Simulation summary

gas-phase reaction TiI(NMe2)3 → Ti(NMe2)3 + I by CCSD(T)//PBE0-D3(BJ) => bond strength as the dissociation enthalpy at T = 298 K 357.6 kJ mol⁻¹